DFT results

| Formula | Space group | System | Theory | Calculated electronic band gap [eV] |
|---|---|---|---|---|
| ZrSnO4 | P-3m1 | -1.5% biaxial strain in the (0001) plane | GW (G0W0@PBE) | 3.9 |
| SnMgO2 | P4mm | - | LDA | 1.4 |
| InAl2Sb3 | P3m1 | -0.5% uniaxial strain along [0001] | HSE06@PBE | 1.4 |
| Cu2WBr6 | - | sheet | PBE | 0.0 |